When electrons in BaB2S4 (Cc) is calculated with r²SCAN + spin-orbit coupling, the maximum S²σ/τ at 300 K is 7.8 ×10¹⁰ W/(m K² s), the maximum S²σ/τ at 600 K is 15 ×10¹⁰ W/(m K² s) and the maximum S²σ/τ at 900 K is 20 ×10¹⁰ W/(m K² s).
When p-type transport in sodium magnesium fluoride (NaMgF3) (Pnma, No. 62) is calculated with r²SCAN + spin-orbit coupling (remark: The holes are so heavy that they may hop rather than move in bands, which the calculation assumes), the maximum S²σ/τ at 300 K is 16 ×10¹⁰ W/(m K² s), the maximum S²σ/τ at 600 K is 16 ×10¹⁰ W/(m K² s) and the maximum S²σ/τ at 900 K is 16 ×10¹⁰ W/(m K² s).